{"compound": "divanadium phosphide", "space_group": "Pnma, #62", "method": "DFT-r2SCAN", "∂P_a/∂T at constant strain at room temperature [MPa/K]": 6.2, "b-axis thermal pressure coefficient at room temperature [MPa/K]": 5.0, "thermal pressure slope ∂P_th/∂T along c at room temperature [MPa/K]": 4.2}
{"compound": "AgIn4SbSe8", "space_group": "R3m, #160", "system": "at a temperature of 300 K", "method": "r2SCAN+rVV10", "remark": "metallic, and in good metals electrons carry most of the heat; the lattice part leaves out scattering by electrons, so may be too high", "phonon thermal conductivity [W/m·K]": 1.1, "lattice contribution to thermal conductivity in the isotopically pure limit [W/m·K]": 1.1, "κ_ph with boundary scattering for 100 nm grains [W/m·K]": 0.78, "lattice component of thermal diffusivity [mm²/s]": 0.72, "constant-volume heat capacity [MJ/(m³ K)]": 1.49, "C_v-weighted anharmonic phonon linewidth as % of frequency": 5.1}
{"compound": "AgIn(SeO4)2", "space_group": "C2/m, #12", "system": "electron carriers", "method": "r2SCAN + spin-orbit coupling", "Seebeck coefficient (1e+18 cm⁻³ doping, 300 K) [μV/K]": -381, "Seebeck coefficient (1e+19 cm⁻³ doping, 300 K) [μV/K]": -192, "Seebeck coefficient (1e+20 cm⁻³ doping, 300 K) [μV/K]": -58}
{"compound": "CuGa5O8 (copper gallium oxide)", "space_group": "F-43m, #216", "method": "DFT-r2SCAN", "volume [Å^3/atom]": 10.3}
{"compound": "zirconium trisulfide", "space_group": "P21/m, #11", "method": "r2SCAN+rVV10", "one-dimensional rms displacement of Zr atoms at 0 K [Å]": 0.036, "one-dimensional rms displacement of S atoms at 0 K [Å]": 0.052}
{"compound": "8H-SiC", "space_group": "P63mc", "system": "at 600 K", "method": "DFT-r2SCAN", "phonon thermal conductivity [W/m·K]": 130, "lattice contribution to thermal conductivity in the isotopically pure limit [W/m·K]": 140, "κ_ph with boundary scattering for 100 nm grains [W/m·K]": 60, "lattice component of thermal diffusivity [mm²/s]": 40, "constant-volume heat capacity [MJ/(m³ K)]": 3.33, "C_v-weighted anharmonic phonon linewidth as % of frequency": 0.37}
{"compound": "hexagonal Mn3Ga", "method": "DFT-r2SCAN", "formation energy [eV per atom]": -0.15}
{"compound": "AgCu2NbSe4 (silver copper niobium selenide)", "space_group": "P-42m, #111", "system": "at a temperature of 300 K", "method": "r2SCAN+rVV10", "phonon thermal conductivity [W/m·K]": 4.0, "lattice contribution to thermal conductivity in the isotopically pure limit [W/m·K]": 4.1, "κ_ph with boundary scattering for 100 nm grains [W/m·K]": 2.0, "lattice component of thermal diffusivity [mm²/s]": 2.5, "constant-volume heat capacity [MJ/(m³ K)]": 1.63, "C_v-weighted anharmonic phonon linewidth as % of frequency": 2.0}
{"compound": "ordered Rb2Mg0.5Cd0.5Pb", "space_group": "C2/m, #12", "system": "at a temperature of 300 K", "method": "DFT-r2SCAN", "lattice contribution to the thermal conductivity parallel to a [W/m·K]": 0.45, "κ_lat (b axis) [W/m·K]": 0.46, "LTC along the c-axis [W/m·K]": 0.58}
{"compound": "vanadium monoselenide", "space_group": "P63/mmc, #194", "method": "DFT-HSE06", "clamped-ion dielectric permittivity ε(∞)": 8.22, "RI": 2.87, "birefringence": 0.144, "reflectivity below the band gap": 0.233, "electronic polarizability volume [Å³ per formula unit]": 6.21}
{"compound": "ordered Na0.5Li0.5AlTe2", "space_group": "I-4, #82", "system": "at a temperature of 300 K", "method": "r2SCAN+rVV10", "median mean free path of heat-carrying phonons [nm]": 18, "median phonon group velocity (heat-carrying modes) [km/s]": 1.5, "median heat-carrier lifetime [ps]": 12}
{"compound": "copper tantalum telluride", "space_group": "P-43m, #215", "method": "HSE06 + spin-orbit coupling", "intrinsic carrier density at 900 K [cm⁻³]": 9e+15}
{"compound": "AgScCr2O8 (silver scandium chromium oxide)", "space_group": "I-4m2, #119", "method": "DFT-r2SCAN", "Ag phonon band center [cm-1]": 109, "Sc phonon band center [cm-1]": 202, "Cr phonon band center [cm-1]": 435, "O phonon band center [cm-1]": 420}
{"compound": "Ba-Ag-Bi compound BaAgBi", "space_group": "P63/mmc, #194", "method": "r2SCAN+rVV10", "α_V/3 at 100 K [ppm/K]": 12.8, "α_V/3 at 200 K [ppm/K]": 14.2, "α_V/3 at room temperature [ppm/K]": 14.5, "α_V/3 at 400 K [ppm/K]": 14.6, "α_V/3 at 500 K [ppm/K]": 14.7, "α_V/3 at 700 K [ppm/K]": 14.7}
{"compound": "MgNiO2", "space_group": "I41/amd", "system": "at 300 K", "method": "r2SCAN+U", "lattice thermal conductivity along the a axis within a single 100 nm grain [W/m·K]": 13, "lattice thermal conductivity κ_L of an individual 100 nm crystallite along the b axis [W/m·K]": 13, "intragranular κ_lat along the c axis (grain size 100 nm) [W/m·K]": 12}
{"compound": "CaIn2P2 (calcium indium phosphide)", "space_group": "P63/mmc, #194", "method": "DFT-r2SCAN", "hole Fröhlich mass [m_0]": 0.29, "Fröhlich effective mass for electrons [m_0]": 0.28}
{"compound": "Ag2HgGeTe2S2", "space_group": "Fmm2, #42", "system": "hole-type charge carriers", "method": "r2SCAN + spin-orbit coupling", "remark": "The undoped crystal's own electrons and holes change the coefficient by 10 μV/K or more up to 10¹⁹ per cm³ at 300 K, up to 10²⁰ at 600 K and up to 10²⁰ at 900 K, and the second set's often at heavier doping and lower temperature too. Those values, of which some even have their sign reversed, hang on the overlap, and on giving electrons and holes the same relaxation time. r2SCAN can close a real gap. HSE06 gives these bands a gap of 0.43 eV", "Seebeck coefficient (1e+18 cm⁻³ doping, 300 K) [μV/K]": -13, "Seebeck coefficient (1e+19 cm⁻³ doping, 300 K) [μV/K]": 131, "Seebeck coefficient (1e+20 cm⁻³ doping, 300 K) [μV/K]": 162, "Seebeck coefficient (1e+21 cm⁻³ doping, 300 K) [μV/K]": 57}
{"compound": "Ca4Bi2O9 (calcium bismuth oxide)", "space_group": "P-3c1, #165", "system": "electron carriers", "method": "r2SCAN + spin-orbit coupling", "max. power factor/τ (T = 300 K) [×10¹⁰ W/(m K² s)]": 2.9, "max. power factor/τ (T = 600 K) [×10¹⁰ W/(m K² s)]": 7.4, "max. power factor/τ (T = 900 K) [×10¹⁰ W/(m K² s)]": 11}
{"compound": "Cs4Mg3H10 (cesium magnesium hydride)", "space_group": "Cmce, #64", "system": "hole-type charge carriers", "method": "r2SCAN + spin-orbit coupling", "Seebeck coefficient (1e+18 cm⁻³ doping, 900 K) [μV/K]": 770, "Seebeck coefficient (1e+19 cm⁻³ doping, 900 K) [μV/K]": 572, "Seebeck coefficient (1e+20 cm⁻³ doping, 900 K) [μV/K]": 374, "Seebeck coefficient (1e+21 cm⁻³ doping, 900 K) [μV/K]": 178}
{"compound": "BaPdO2", "space_group": "Cmcm", "method": "DFT-r2SCAN", "average on-site force constant of Ba [N/m]": 103, "average on-site force constant of Pd [N/m]": 325, "average on-site force constant of O [N/m]": 166}
{"compound": "BaCu2GeS4", "space_group": "P3121, #152", "system": "at a temperature of 300 K", "method": "DFT-r2SCAN", "50% thermal conductivity accumulation frequency at 100 nm grain size [cm-1]": 40, "90% thermal conductivity accumulation frequency at 100 nm grain size [cm-1]": 62}
{"compound": "Sc3GaO6", "space_group": "R-3", "method": "DFT-r2SCAN", "percent a-axis strain at 1% volumetric strain": 0.31, "per cent change in c-axis length for a unit-cell volume change of 1 per cent": 0.38}
{"compound": "AgGaTeSe", "space_group": "Cc, #9", "method": "r2SCAN + spin-orbit coupling", "remark": "The undoped crystal's own electrons and holes change the coefficient by 10 μV/K or more up to 10¹⁸ per cm³ at 900 K, and the second set's often at heavier doping and lower temperature too. Those values hang on the gap, and on giving electrons and holes the same relaxation time. r2SCAN usually makes a gap too narrow. HSE06 gives these bands a gap of 1.20 eV", "intrinsic carrier density at 600 K [cm⁻³]": 8.3e+15, "intrinsic carrier density at 900 K [cm⁻³]": 2e+17}
{"compound": "zavaritskite (BiOF)", "space_group": "P4/nmm", "method": "DFT-r2SCAN", "one-dimensional rms displacement of Bi atoms at 298 K [Å]": 0.085, "one-dimensional rms displacement of O atoms at 298 K [Å]": 0.093, "one-dimensional rms displacement of F atoms at 298 K [Å]": 0.132}